Computed values

r2SCAN+rVV10 predicts that Pm-3m YPt3(110) on Pm-3n Mo3Ga(110) has a work of separation of 5.47 J m⁻², a minimum atom–atom distance between film and substrate of 2.57 angstrom and a ΔΦ (film relative to the substrate) of 0.93 eV.